Calculations on the cyclic fragment cyclo[CH(SiCl2)CHCHCHCH] adsorbed at the Si/Ti-terminated (131) facet of C54-TiSi2, with a < b < c with rev-vdW-DF2 (remark: some starts fell apart, so it may be short-lived) yield a smallest bond length between Si of the adsorbate and Ti of the surface of 2.52 Å, a shortest Si-Si bond length at the adsorbate/surface interface of 2.86 Å, a smallest bond length between Cl of the adsorbate and Ti of the surface of 2.42 Å, a smallest bond length between C of the adsorbate and Si of the surface of 1.97 Å, a smallest bond length between C of the adsorbate and Ti of the surface of 2.23 Å and a maximum Cl-Si bond length within the adsorbate of 2.36 Å.

Calculations on SiH2CH3(ads) on Ti5Si3(0001) with Si/Ti termination with rev-vdW-DF2 (remark: the program warned about an electronic state) yield a smallest bond length between Si of the adsorbate and Ti of the surface of 2.53 Å, a smallest bond length between H of the adsorbate and Ti of the surface of 2.08 Å, a maximum C-H bond length within the adsorbate of 1.12 Å, a C–Si bond length in the adsorbate of 1.89 Å and a Si–H bond length in the adsorbate of 1.57 Å.